Eu2AlSiO6 in P4/mmm, tetragonal
functional: r2SCAN
energy above competing phases: 29 meV/atom
states at Fermi level: 0.87 per eV per atom

PbYMn2O6 in Pmc21, orthorhombic
functional: r2SCAN
net magnetic moment: 0.7 μB/atom

NpRu2Si2 in I4/mmm, tetragonal
functional: PBE
density: 9.85 g/cm³
energy above competing phases: -61 meV/atom
cohesive energy: 6.16 eV/atom
states at Fermi level: 0.75 per eV per atom

Ag2TeBr4 in P-1, triclinic
functional: r2SCAN+rVV10
volume: 29 Å³/atom

A15 Ti3Hg in Pm-3n, cubic
functional: PBEsol+DMFT at 600 K with a fixed double counting, paramagnetic
paramagnet's gap by DMFT: 0.0 eV
mass enhancement by DMFT: 1.2
electronic heat capacity coefficient γ by DMFT, per formula unit: 13.5 mJ/(mol K²)
largest instantaneous local moment along one axis by DMFT: 1.70 μB
paramagnet's largest lasting local moment along one axis by DMFT: 0.2 μB

PbS (lead monosulfide) in Ima2, orthorhombic
functional: PBE
computed band gap: 1.7 eV
experiment: PbS (phase not stated): band gap 0.4 eV (298 K, depends on assumed effective masses, p-n junction measurements)

Cs2CuGaCl6 in Imm2, orthorhombic
functional: r2SCAN+rVV10
formation energy: -1.7 eV/atom

LiBaCuS2 in P4/nmm
functional: HSE06
computed band gap: 1.7 eV